Calculated properties

| Crystal | Symmetry | System | Functional | V/N [Å³ per atom] |
|---|---|---|---|---|
| As₂Te₂S | C2 | - | rev-vdW-DF2 | 28 |
| Hf₂TiN₄ | Imma | - | DFT-r2SCAN | 12 |
| CoFe4GaO8 | R3m | - | r2SCAN+U | 11 |
| BaGa2O4 | Cccm | - | DFT-r2SCAN | 16 |
| MgMnCl4 | P21212 | - | r2SCAN+U | 22 |
| V₂CoB₆ | R-3m | spin-restricted | DFT-PBE | 8 |
| K4Pd2Sn9 | I4mm | - | DFT-PBE | 36 |
| KCrNbF₆ | I-4m2 | - | r2SCAN+U | 16 |
| CaLu₂HfO₆ | P-1 | - | r2SCANh | 13 |
| Sr₃Ga₂P₄ | Pnnm | - | DFT-r2SCAN | 25 |
| CaSiB₂O₆ | C2/c | - | DFT-PBE | 8 |
| Ba₂MnO₂(CO₃) | Pmc2₁ | - | DFT-r2SCAN | 15 |